Calculated properties

When monoclinic BaAu2SnS2Se2 (C2) is calculated with r²SCAN, the E_f is -0.9 eV atom⁻¹.
We ran WC on rhombohedral Sr2FeAgO6 (R-3) and found that its E_f is -1.7 eV atom⁻¹.
When La2Co4Sb3As (Amm2) is calculated with WC (remark: doubtful: it includes the strain energy of another functional's geometry), the E_f is -0.5 eV atom⁻¹.
We ran HSE06 on CuInSn (P4/nmm) (remark: doubtful: it includes the strain energy of another functional's geometry) and found that its E_f is 0.0 eV atom⁻¹.